Simulation summary

Calculations on NbNiCo4 (space group F-43m) (on the lattice of NbIrCo4) with PBEsol+DMFT yield a largest lasting moment of a d shell in the paramagnet of 0.553 μB, a largest instantaneous moment of a d shell of 1.763 μB and a mass enhancement of the quasiparticles of 1.967.

With PET-OMat-S (machine-learned potential), we obtain for NaAg4I5 (space group I4/mmm) a volume of 30.0 Å³ per atom.

Calculations on Mg2SeTe (space group R-3m) with HSE06 yield a bulk modulus of 58 GPa.

Calculations on Cd2Zn2S3Te (space group P3m1) with PET-OMAD-S (machine-learned potential) yield a bulk modulus of 57 GPa.